- F interstitial in amorphous In-Ga-Zn-O (In:Ga:Zn = 2:3:1), Fermi energy at E$_{C}$, chemical potential set by ½F$_{2}$: r²SCAN (remark: a learned potential made the glass; not checked against measurements) standard deviation over sites of the formation energy (charge -1) 0.30 eV
- bare TiSi$_{2}$(001) in the C54 phase, HfCl4 adsorbed on a full inhibitor layer of butylphosphonic acid (bound by BuPO3H2 → PC4H10O3* + H*; 3.8 per nm²), 1.57 nm² of surface per supercell: transition-state theory on r²SCAN+rVV10 (remark: not checked against measurements; the slab has a lower form; with estimated vibrations) Arrhenius activation energy of molecular desorption (250 °C) 1.24 eV, log10 of the prefactor of molecular desorption in s⁻¹ (250 °C) 17.6, log10 of the rate constant of molecular desorption in s⁻¹ (150 °C) 2.8, log10 of the rate constant of molecular desorption in s⁻¹ (250 °C) 5.7, log10 of the rate constant of molecular desorption in s⁻¹ (350 °C) 7.6
- epsilon-zirconium(II) hydride, relaxed using the r2SCAN functional: HSE06 + Boltzmann transport with a constant relaxation time (remark: the same calculation in r2SCAN missed its lab check on Hall coefficients for a constant mean free path) ordinary weak-field Hall coefficient at 295 K (negative if electron-like) (field along a) -5.08 ×10⁻¹⁰ m³/C, ordinary weak-field Hall coefficient at 295 K (negative if electron-like) (field along c) -12.4 ×10⁻¹⁰ m³/C, ordinary weak-field Hall coefficient at 295 K (negative if electron-like) (averaged over directions) -7.53 ×10⁻¹⁰ m³/C
- AuAl$_{2}$ (gold dialuminide) in Fm-3m, shear displacement of 1/2[1-10] across the (111) slip plane, slip between the closely spaced atomic planes, d = 0.87 Å: PBEsol on r²SCAN geometries (remark: not checked against measurements) unstable stacking fault energy (relaxed only along the normal) 2084 mJ/m²
- organosilicate glass (SiCOH) with CH2 as a quarter of its bridges (modelled as Si32C16O48H32), reaction Si-C + H2 → Si-H + H-C of one molecule with one Si-C bond, at one 1.88 Å bond picked for a low transition state, with the attacked Si bonded to 1 O and 3 C, and the leaving C to 2 H and 2 Si at angles of 107°, 108° and 117° to the bond: rev-vdW-DF2 on r²SCAN+rVV10 geometries (remark: barely checked against measurements; the glass is a bond-switching model; other bonds change too; probably about 0.2 eV too low, to judge by coupled cluster on molecules) transition-state energy (relative to the free gas and the empty glass) 2.60 eV, activation barrier (from the molecule's lowest state beside the bond) 2.57 eV
- EtI adsorbed on Si(100)-(2×1), with one OH and one H on each dimer, and every OH on the same side of the row, coverage 0.85 × 10¹⁴ cm⁻², molecular state: ωB97M-V//r²SCAN+rVV10 (remark: not checked against measurements) adsorption energy (negative if bound) -0.47 eV
- adsorbate layer of OH on CoSi$_{2}$(111) with Si termination, slab area 1.12 × 10⁻¹⁴ cm² per cell: optB88-vdW//rev-vdW-DF2 (remark: not checked against measurements; the surface itself rearranges; lies above a mixture of thinner and denser layers in rev-vdW-DF2) mean formation energy per adsorbate (11.7 per nm², against H2O(g) and H2(g)) -1.12 eV
- dissociative electron attachment to gas-phase Cu(PF$_{3}$) giving PF$_{3}$⁻ and Cu: CCSD(T)//ωB97X-D3(BJ) (remark: not checked against measurements) thermochemical threshold energy at 0 K 0.80 eV
- amorphous InGaZnO_x (In/Ga/Zn molar ratio 4/1/1), O atom (bonded to 2 In and 1 Zn; 2.69 Å from the defect) at interstitial H (charge -1; as H on metal; nearest metals In at 1.8 Å, In at 2.1 Å, Zn at 2.2 Å, Zn at 2.8 Å and Ga at 3.0 Å): r²SCAN (remark: such values missed their lab check; a learned potential made the glass; the structure isn't a minimum in HSE06; usually not the lowest form at this charge) quadrupole coupling C_Q of ¹⁷O 4.71 MHz, field-gradient asymmetry η 0.56
- Pt(111) with one Pt atom 4.6 Å below the surface replaced by Br: rev-vdW-DF2 (remark: this method missed its lab check on pure metals) substitution energy (Br taken from gaseous HBr minus ½ H2, Pt returned to solid Pt) 2.84 eV
- reaction Mo((CH3)3CN)2* → Mo((CH3)3CN)* + (CH3)3CN* on Si-terminated Mo3Si(110): rev-vdW-DF2 (remark: this method puts whole depositions too far uphill) reaction energy (each species adsorbed separately) 0.25 eV
- Si0.5Ge0.5(100)-(2×1), with one Cl on each dimer atom, etch step (*Ge)(*Si)SiCl2 + Cl(g) → (*Si)SiCl3 + *Ge• (Cl• breaking the Si-Ge back bond, from the Si side; once the site has reacted with 1 Cl2), 1.22 nm² cell: HSE06-D3(BJ)//r²SCAN+rVV10 with a CCSD(T) cluster correction (remark: not checked against measurements; includes the strain of a crowded layer; one random arrangement of the alloy; without the halogen atom's spin-orbit coupling) adsorption energy before reaction (negative if bound) -0.20 eV
- amorphous InGaZnO_x (In/Ga/Zn molar ratio 3/1/2), In atom (bonded to 6 O; 2.68 Å from the defect) at interstitial H (charge -1; as a hydroxyl; nearest metals Ga at 2.3 Å, In at 2.7 Å, In at 2.7 Å, Zn at 3.1 Å and In at 3.2 Å): LAK on r²SCAN geometries (remark: such values missed their lab check, which had only other elements; a learned potential made the glass; metals trap two of the electrons, and in HSE06 such forms are almost never as stable as charge +1; includes a lasting rearrangement of the glass) quadrupole coupling C_Q of ¹¹⁵In 175 MHz
- amorphous In-Ga-Zn oxide (In:Ga:Zn = 1:4:1), In atom (neighbours O at 2.08, 2.11, 2.17, 2.21, 2.28 and 2.47 Å; nearest metal Zn at 3.15 Å; 5.01 Å from the defect) at an O vacancy (charge +1; the missing O was bonded to 3 Ga; nearest metals Ga at 1.7 Å, Ga at 2.0 Å, Ga at 2.1 Å, Ga at 2.8 Å and Ga at 3.4 Å): LAK on r²SCAN geometries (remark: not checked against measurements; a learned potential made the glass; the isotropic part lacks core polarization; this form is never the stable one in HSE06) isotropic ¹¹⁵In hyperfine coupling 156 MHz, principal ¹¹⁵In hyperfine value (smallest in size) 153 MHz, principal ¹¹⁵In hyperfine value (middle in size) 153 MHz, principal ¹¹⁵In hyperfine value (largest in size) 162 MHz
- gaseous Zr(NHMe)(OMe)3, name: trimethoxo(methylamido)zirconium: ωB97X-D3(BJ) Hirshfeld charge on the Zr atom 0.82 e, Hirshfeld charge on the methylamido ligand -0.17 e, Hirshfeld charge on each methoxo ligand -0.21 e
- anatase TiO$_{2}$:La (2 La replacing Ti, 1 O vacancy, 12-formula-unit cell), lowest-energy configuration in the search, zero-stress geometry, symmetry P1, a ≤ b along the parent anatase axes, single-domain crystal at constant strain, 0 K: r²SCAN+rVV10 with PBEsol's Born charges and ε∞ (remark: this method missed its lab check; the anatase cell is partly reconstructed) lowest principal static permittivity 21.5, middle principal static permittivity 27.5, highest principal static permittivity 31.1
- clean Si0.25Ge0.75(001)-2×1, gain peak (mostly the Si-H stretch of SiH3 bonded to Si) in the infrared difference spectrum (after less before, reacting groups only, field normal to the surface, 20 cm-1 line width) of the step SiH4(g) → SiH3* + H* (at the two atoms of one dimer (bare Si and bare Si)), computational cell 2.5 nm² in area: r²SCAN+rVV10 (remark: not checked against measurements; this method's intensities are noisy on Si and Ge, and weak ones by twofold or more; the product may have lower forms) infrared intensity gained (per cell, as that of one line of the same height) 21 km/mol
- isolated system of one neutral magnesium atom and one neutral titanium atom, for the lowest-energy unrestricted determinant found: scalar-relativistic r²SCAN expectation value of S² (0.45 Å apart) 0.00, expectation value of S² (0.5 Å apart) 0.00, expectation value of S² (0.6 Å apart) 0.00, expectation value of S² (0.7 Å apart) 0.00, expectation value of S² (0.8 Å apart) 0.00, expectation value of S² (0.9 Å apart) 6.12
- gas-phase reaction GaEt2 → GaEt + Et: ωB97M-V//PBE0-D3(BJ) (remark: not checked against measurements) bond dissociation enthalpy at 298 K 120.4 kJ/mol, Gibbs energy of reaction at 298 K and 1 bar 67 kJ/mol, Gibbs energy of reaction at 500 K and 1 bar 29 kJ/mol, Gibbs energy of reaction at 700 K and 1 bar -8 kJ/mol
- MeOH adsorbed on amorphous HfO2 with 6.7 OH per nm², coverage 0.84 × 10¹⁴ cm⁻², molecular state: RPA+rSE@PBEsol//r²SCAN+rVV10 (remark: not checked against measurements; one small patch, and a learned potential made the glass) adsorption energy (negative if bound) -1.15 eV
- pristine Ru(0001), 1,3-diisopropylimidazol-2-ylidene adsorbed, 1.01 nm² periodic slab, gas held at 10 Pa: transition-state theory on optB88-vdW//r²SCAN+rVV10 (remark: not checked against measurements; crowded by its periodic images) log10 of the equilibrium fractional coverage by the intact molecule, ignoring reactions (250 °C) 0.0
- SiO$_{2}$ in a low-density amorphous state, one H2O molecule, lowest-energy interstitial site of one cell, centre 2.45 Å from the nearest pristine host atom, shortest contact with the host H···O 2.06 Å, static configuration: r²SCAN+rVV10 (remark: the glass is a bond-switching model) Bader charge of the molecule 0.01 e, longest bond length in the molecule 0.976 Å, largest displacement of an atom of the glass 0.25 Å, strain energy of the glass 0.59 eV
- incoming H atom adsorbed on Ir(111) with 7.8 F per nm² already on the surface, slab area 1.03 × 10⁻¹⁴ cm² per cell: r²SCAN+rVV10//rev-vdW-DF2 (remark: the same calculation in rev-vdW-DF2 missed its lab check on clean surfaces) formation energy (against H2(g)) -0.57 eV, change in adsorption energy from the clean surface (positive if weaker) 0.05 eV
- Hf$_{0.5}$Zr$_{0.5}$O$_{2}$:(Sc,W) in the polar Pca2₁ phase, on 6.25% and 3.12% of cation sites respectively, zero external stress, random alloy modelled by one Zr$_{15}$Hf$_{14}$Sc$_{2}$WO$_{64}$ SQS: r²SCAN (remark: not checked against measurements) calculated band gap (counting any defect levels) 2.97 eV
- short-circuited SrRuO$_{3}$/BaTiO$_{3}$/SrRuO$_{3}$ (001) capacitor with a tetragonal P4mm film and SrO-terminated electrodes, 17 cation planes thick, ending in TiO2, cubic perovskite SrRuO3 strained to fit the film, abrupt single-domain model, with Al in place of all the outermost cations at its top interface, polarized toward the top interface, reached by spontaneous reversal from the opposite polarity, at the interface that the polarization points toward: r²SCAN+rVV10 (remark: not checked against measurements) areal density of contacts from the film's Al to the electrode's O 6.4 per nm², shortest length of contacts from the film's Al to the electrode's O 1.91 Å, mean length of contacts from the film's Al to the electrode's O 1.91 Å, areal density of contacts from the film's O to the electrode's Sr 25.4 per nm², shortest length of contacts from the film's O to the electrode's Sr 2.58 Å, mean length of contacts from the film's O to the electrode's Sr 2.58 Å
- bare W(110) vs. amorphous Si$_{3}$N$_{4}$ (4.3 nm⁻² NH$_{2}$, 4.3 nm⁻² NH), initial uptake of (cyclopentadienyl)trimethoxohafnium after the inhibitor bis(dimethylamino)dimethylsilane (100 Pa; a layer with a one-molecule gap in each cell wherever it stays), precursor gas at 10 Pa: transition-state theory on optB88-vdW//r²SCAN+rVV10 (no better than guessing on published processes) (remark: r2SCAN+rVV10 missed its lab check on sticking probabilities; first steps on ideal surfaces, not a film's selectivity; one patch of a glass that a learned potential made; the slab has a lower form; this approach missed its lab check on selectivity; uptake on W(110) may be too high) log10 of the uptake rate on W(110) over that on Si3N4 (150 °C) 3.2, log10 of the uptake rate on W(110) over that on Si3N4 (250 °C) 3.8, log10 of the uptake rate on W(110) over that on Si3N4 (350 °C) 4.5
- gaseous Cu(P(CH3)3)Cp: PBE0-D3(BJ) dipole moment 5.13 D, HOMO energy -5.38 eV, calculated HOMO-LUMO gap 5.00 eV, zero-point energy 518.9 kJ/mol, standard entropy at 298 K 452 J/(mol K)
- HfSiO4 in I41/amd, F on O's site, charge 0, spin 1/2, about Cs symmetry, nucleus: O with 1 Si at 1.65 Å and 2 Hf at 2.15 to 2.18 Å, 2.65 Å from the atom with the most spin: DD-PBE0 on HSE06 geometries (remark: this charge is never the stable one) isotropic ¹⁷O hyperfine coupling a -68.6 MHz, axial ¹⁷O hyperfine coupling b (A∥ = a + 2b) -10.7 MHz, net spin on the atom (in its Voronoi cell) 0.080 electrons
- the gas-phase dissociative electron attachment e⁻ + Fe(OH)(Me-amd) → Fe(Me-amd)⁻ + OH, Me-amd: N,N'-dimethylacetamidinato: PBE0-D3(BJ)//ωB97X-D3(BJ) (remark: not checked against measurements) thermochemical threshold energy at 0 K 4.25 eV
- gas-phase reaction Zn(iPr)Cl → ZnHCl + propene: transition-state theory on r²SCAN-D4//PBE0-D3(BJ) (remark: not checked against measurements) log10 of the high-pressure rate constant in s⁻¹ (200 °C) -9.4, log10 of the high-pressure rate constant in s⁻¹ (300 °C) -5.3, log10 of the high-pressure rate constant in s⁻¹ (400 °C) -2.5
- sapphire (aluminum(III) oxide), complex formed by Hf incorporated on the Al sublattice and the H interstitial, defect charge of 0: r²SCAN Bader charge of O (mean over 3 atoms 1.9 Å from the defect's centre) -1.55 e, Bader charge of Al (one atom 2.6 Å from the defect's centre) 2.51 e, Bader charge of O (mean over 3 atoms 2.7 Å from the defect's centre) -1.67 e, Bader charge of O (mean over 3 atoms 2.9 Å from the defect's centre) -1.60 e, Bader charge of Al (one atom 2.9 Å from the defect's centre) 2.51 e, Bader charge of Al (mean over 3 atoms 3.0 Å from the defect's centre) 2.51 e
- gaseous CF2BrI, name: bromodifluoroiodomethane: ωB97M-V//ωB97X-D3(BJ) I 5p share of the orbital emptied by vertical ionization 83 %, Br 4p share of the orbital emptied by vertical ionization 17 %, root-mean-square radius of the orbital emptied by vertical ionization 1.9 Å